PdSi (space group Pnma), slip along [010] on the (101) plane, cut between planes with d = 1.55 Å, axes chosen so that c > a > b; PBEsol on r2SCAN geometries (remark: not checked against measurements); unstable stacking energy, atoms relaxed only perpendicular to the fault plane 1133 mJ/m²
InP (space group F$\bar{4}$3m), slip by 1/6[11$\bar{2}$] on the (111) plane, glide set, biaxially compressed by 2% parallel to the slip plane; r²SCAN (remark: not checked against measurements); unstable stacking energy, atoms relaxed only perpendicular to the fault plane 1184 mJ/m²; fractional slip displacement at the energy maximum, relaxed only along the plane normal 0.5; peak restoring shear stress from the GSFE curve, normal-only relaxation 16.41 GPa; generalized stacking fault energy (GSFE) at the end of the slip path, relaxed only normal to the fault plane 17.6 mJ/m²
GaP (space group F$\bar{4}$3m), slip by 1/6[11$\bar{2}$] on the (111) plane, slip between the narrowly spaced planes (glide set), 10×10²⁰ conduction electrons per cubic centimetre; r²SCAN (remark: not checked against measurements); unstable stacking energy, atoms relaxed only perpendicular to the fault plane 1391 mJ/m²; fractional slip displacement at the energy maximum, relaxed only along the plane normal 0.5; peak restoring shear stress from the GSFE curve, normal-only relaxation 20.69 GPa; generalized stacking fault energy (GSFE) at the end of the slip path, relaxed only normal to the fault plane 32.6 mJ/m²
CdS (space group F-43m), slip by 1/2[1-10] on (110); LDA on r2SCAN geometries (remark: not checked against measurements); γ$_{us}$ (normal and lateral relaxation) 635 mJ/m²
GaN (space group F$\bar{4}$3m), slip by 1/2[1$\bar{1}$0] on the (111) plane, slip between the closely spaced atomic planes (glide set); PBEsol on r2SCAN geometries (remark: not checked against measurements); γ$_{us}$ (normal and lateral relaxation) 1775 mJ/m²
NiAl (space group Pm$\bar{3}$m), slip along [001] on the (110) plane, ε$_{xx}$ = ε$_{yy}$ = −2%, with x and y in the plane; PBEsol on r2SCAN geometries (remark: not checked against measurements); γ$_{us}$ (normal and lateral relaxation) 757 mJ/m²
ZnSe (space group F$\bar{4}$3m), slip by 1/2[1$\bar{1}$0] on the (111) plane, shuffle set, free-electron concentration of 2×10²⁰ cm⁻³; r²SCAN (remark: not checked against measurements); unstable stacking energy, atoms relaxed only perpendicular to the fault plane 845 mJ/m²; fractional slip displacement at the energy maximum, relaxed only along the plane normal 0.5; peak restoring shear stress from the GSFE curve, normal-only relaxation 7.07 GPa
TaAl$_{3}$ (space group I4/mmm), slip along [1$\bar{1}$0] on the (112) plane, interlayer distance across the slip plane: 2.29 Å; RPBE on r2SCAN geometries (remark: not checked against measurements); unstable stacking energy, atoms relaxed only perpendicular to the fault plane 1001 mJ/m²
SiC (space group F$\bar{4}$3m), slip by 1/2[1$\bar{1}$0] on the (111) plane, on the shuffle plane, hole density n$_{h}$ = 10×10²⁰ /cm³ (free carriers); PBEsol on r2SCAN geometries (remark: not checked against measurements); unstable stacking energy, atoms relaxed only perpendicular to the fault plane 3634 mJ/m²
BN (space group F$\bar{4}$3m), slip by 1/2[1$\bar{1}$0] on the (111) plane, slip between the widely spaced atomic planes (shuffle); HSE06 on r2SCAN geometries (remark: not checked against measurements); unstable stacking energy, atoms relaxed only perpendicular to the fault plane 7792 mJ/m²
TiB$_{2}$ (space group P6/mmm), slip along [0001] on the (11$\bar{2}$0) plane, interlayer distance across the slip plane: 1.51 Å; r²SCAN (remark: not checked against measurements); unstable stacking energy, atoms relaxed only perpendicular to the fault plane 4606 mJ/m²; fractional slip displacement at the energy maximum, relaxed only along the plane normal 0.5; peak restoring shear stress from the GSFE curve, normal-only relaxation 54.13 GPa
WSi2 (space group I4/mmm), slip by 1/2[1-11] on (110), between atomic planes 2.26 Å apart, under 2% tensile biaxial strain in the plane; r²SCAN (remark: not checked against measurements); γ$_{us}$ (normal and lateral relaxation) 2120 mJ/m²; normalized displacement at the GSFE curve maximum, with sideways relaxation also allowed 0.73
NbC (space group Fm$\bar{3}$m), slip by 1/2[1$\bar{1}$0] on the (110) plane; PBEsol on r2SCAN geometries (remark: not checked against measurements); unstable stacking energy, atoms relaxed only perpendicular to the fault plane 1708 mJ/m²
RuAl (space group Pm$\bar{3}$m), slip along [001] on the (110) plane; r²SCAN (remark: not checked against measurements; this method probably overstates the magnetism; the true top may lie between two points); γ$_{us}$ (normal and lateral relaxation) 1025 mJ/m²; normalized displacement at the GSFE curve maximum, with sideways relaxation also allowed 0.3
Nb (space group Im-3m), slip by 1/2[1-11] on (110), under 2% compressive biaxial strain in the plane; LDA on r2SCAN geometries (remark: not checked against measurements); unstable stacking energy, atoms relaxed only perpendicular to the fault plane 692 mJ/m²
GaSb (space group F-43m), slip by 1/2[1-10] on (111), in the shuffle set, under 2% tensile biaxial strain in the plane; PBEsol on r2SCAN geometries (remark: not checked against measurements); γ$_{us}$ (normal and lateral relaxation) 823 mJ/m²
Ge (space group P6$_{3}$/mmc), slip by 1/3[1$\bar{1}$00] on the (0001) plane, slip between the closely spaced atomic planes (glide set); PBEsol on r2SCAN geometries (remark: not checked against measurements); unstable stacking energy, atoms relaxed only perpendicular to the fault plane 1471 mJ/m²; generalized stacking fault energy (GSFE) at the end of the slip path, relaxed only normal to the fault plane -43.4 mJ/m²
ZrN (space group Fm-3m), slip by 1/2[110] on (001); r²SCAN (remark: not checked against measurements); unstable stacking energy, atoms relaxed only perpendicular to the fault plane 2595 mJ/m²; fractional slip displacement at the energy maximum, relaxed only along the plane normal 0.5; peak restoring shear stress from the GSFE curve, normal-only relaxation 30.20 GPa
Zr (space group P6$_{3}$/mmc), slip by 1/3[1$\bar{1}$00] on the (0001) plane, ε$_{xx}$ = ε$_{yy}$ = −2%, with x and y in the plane; LDA on r2SCAN geometries (remark: not checked against measurements); unstable stacking energy, atoms relaxed only perpendicular to the fault plane 180 mJ/m²; generalized stacking fault energy (GSFE) at the end of the slip path, relaxed only normal to the fault plane 171 mJ/m²
Ru (space group P63/mmc), slip by 1/3[-1-123] on (11-22); RPBE on r2SCAN geometries (remark: not checked against measurements); γ$_{us}$ (normal and lateral relaxation) 2045 mJ/m²
CdSe (space group P63mc), slip by 1/3[-12-10] on (10-10), between atomic planes 2.51 Å apart; PBEsol on r2SCAN geometries (remark: not checked against measurements); unstable stacking energy, atoms relaxed only perpendicular to the fault plane 492 mJ/m²
BeO (space group P6$_{3}$mc), slip by 1/3[1$\bar{1}$00] on the (0001) plane, glide set, biaxially compressed by 2% parallel to the slip plane; r²SCAN (remark: not checked against measurements); unstable stacking energy, atoms relaxed only perpendicular to the fault plane 2008 mJ/m²; fractional slip displacement at the energy maximum, relaxed only along the plane normal 0.5; peak restoring shear stress from the GSFE curve, normal-only relaxation 41.84 GPa; generalized stacking fault energy (GSFE) at the end of the slip path, relaxed only normal to the fault plane 54.6 mJ/m²
GaAs (space group F$\bar{4}$3m), slip by 1/2[1$\bar{1}$0] on the (110) plane; HSE06 on r2SCAN geometries (remark: not checked against measurements); γ$_{us}$ (normal and lateral relaxation) 1307 mJ/m²
Re (space group P6$_{3}$/mmc), slip by 1/3[1$\bar{1}$00] on the (0001) plane; r²SCAN (remark: not checked against measurements); unstable stacking energy, atoms relaxed only perpendicular to the fault plane 662 mJ/m²; fractional slip displacement at the energy maximum, relaxed only along the plane normal 0.57; peak restoring shear stress from the GSFE curve, normal-only relaxation 11.01 GPa; generalized stacking fault energy (GSFE) at the end of the slip path, relaxed only normal to the fault plane 202 mJ/m²
AlN (space group P6$_{3}$mc), slip by 1/3[$\bar{1}$2$\bar{1}$0] on the (10$\bar{1}$0) plane, narrowly spaced planes, interplanar spacing 0.90 Å; PBEsol on r2SCAN geometries (remark: not checked against measurements); γ$_{us}$ (normal and lateral relaxation) 3684 mJ/m²
FeAl (space group Pm$\bar{3}$m), slip by 1/2[11$\bar{1}$] on the (112) plane; LDA on r2SCAN geometries (remark: not checked against measurements); unstable stacking energy, atoms relaxed only perpendicular to the fault plane 1228 mJ/m²; generalized stacking fault energy (GSFE) at the end of the slip path, relaxed only normal to the fault plane 616 mJ/m²
Pb (space group Fm$\bar{3}$m), slip by 1/2[110] on the (001) plane; r²SCAN (remark: not checked against measurements); unstable stacking energy, atoms relaxed only perpendicular to the fault plane 144 mJ/m²; fractional slip displacement at the energy maximum, relaxed only along the plane normal 0.5; peak restoring shear stress from the GSFE curve, normal-only relaxation 1.40 GPa
Ag$_{3}$Sn (space group Pmmn), slip along [010] on the (201) plane, cut between planes with d = 1.70 Å, axes chosen so that a > c > b; RPBE on r2SCAN geometries (remark: not checked against measurements); unstable stacking energy, atoms relaxed only perpendicular to the fault plane 563 mJ/m²
MoSi2 (space group I4/mmm), slip by 1/2[1-11] on (110), between atomic planes 2.26 Å apart; RPBE on r2SCAN geometries (remark: not checked against measurements); γ$_{us}$ (normal and lateral relaxation) 1947 mJ/m²
ZnTe (space group F$\bar{4}$3m), slip by 1/6[11$\bar{2}$] on the (111) plane, slip between the narrowly spaced planes (glide set), 2×10²⁰ conduction electrons per cubic centimetre; LDA on r2SCAN geometries (remark: not checked against measurements); unstable stacking energy, atoms relaxed only perpendicular to the fault plane 718 mJ/m²; generalized stacking fault energy (GSFE) at the end of the slip path, relaxed only normal to the fault plane 23.8 mJ/m²
AlAs (space group F$\bar{4}$3m), slip by 1/2[1$\bar{1}$0] on the (111) plane, shuffle-type slip, interplanar direction compressed by 3%, energy counted with the work against the fixed normal stress; HSE06 on r2SCAN geometries (remark: not checked against measurements); unstable stacking energy, atoms relaxed only perpendicular to the fault plane 1226 mJ/m²
Mg (space group P63/mmc), slip by 1/3[-12-10] on (10-10); LDA on r2SCAN geometries (remark: not checked against measurements); unstable stacking energy, atoms relaxed only perpendicular to the fault plane 220 mJ/m²